When HfInO6Ta (P-31c, no. 163) is calculated with r²SCAN, the vibrational Helmholtz free energy at 50 K is 67 meV per atom, the vibrational Helmholtz free energy at 100 K is 65 meV per atom, the vibrational Helmholtz free energy at 200 K is 55 meV per atom, the vibrational Helmholtz free energy at 298 K is 39 meV per atom, the vibrational Helmholtz free energy at 600 K is -49 meV per atom and the vibrational Helmholtz free energy at 1000 K is -219 meV per atom.
When CoLaO4Sr (Cmcm, no. 63) is calculated with r²SCAN+U, the vibrational Helmholtz free energy at 50 K is 57 meV per atom, the vibrational Helmholtz free energy at 100 K is 55 meV per atom, the vibrational Helmholtz free energy at 200 K is 45 meV per atom, the vibrational Helmholtz free energy at 298 K is 26 meV per atom, the vibrational Helmholtz free energy at 600 K is -68 meV per atom and the vibrational Helmholtz free energy at 1000 K is -251 meV per atom.